## bare TiN(100) surface, full inhibitor layer of benzaldehyde (bound by benzaldehyde → benzaldehyde*), 2.2 molecules per nm² in a 1.78 nm² surface cell
rev-vdW-DF2//r²SCAN+rVV10 results
remark: r2SCAN+rVV10 missed its lab check on layers' densities and losses; some of the full layer's molecules are radicals
mean ΔE_rxn per molecule: -1.71 eV

## bare cubic TaN(100), distorted, full inhibitor layer of 3-hexyne (bound by hexyne → C6H9* + ½ H2), 3.2 molecules per nm² in a 1.54 nm² surface cell
RPBE//r²SCAN+rVV10 results
remark: r2SCAN+rVV10 missed its lab check on layers' densities and losses; its electronic state is in doubt
mean ΔE_rxn per molecule: -0.13 eV

## wurtzite CoO(0001) with 5.7 bridging OH per nm² (a model of cobalt's native oxide), full inhibitor layer of trimethoxy(propyl)silane (bound by Si(nPr)(OMe)3 + H* → SiC5H13O2* + CH4O), 1.40 nm² cell, 2.8 molecules per nm²
rev-vdW-DF2//r²SCAN+rVV10 results
remark: r2SCAN+rVV10 missed its lab check on layers' densities and losses; this method nearly closes the oxide's gap
mean ΔE_rxn per molecule: -0.79 eV

## amorphous HfO2 with 6.7 OH per nm², full inhibitor layer of benzoic acid (bound by PhCOOH + OH* → C7H5O2* + H2O), 1.19 nm² cell, 5.0 molecules per nm²
HSE06-D3(BJ)//r²SCAN+rVV10 results
remark: r2SCAN+rVV10 missed its lab check on layers' densities and losses; one patch of a glass that a learned potential made
mean ΔE_rxn per molecule: -0.71 eV